First-principles data

1. ScHg2Sn [I4/mmm, No. 139]: DFT-HSE06 calculated energy gap 0.00 eV
2. Ba4SiP4 [P-43n, No. 218]: an optimally tuned hybrid with spin-orbit coupling calculated energy gap 1.92 eV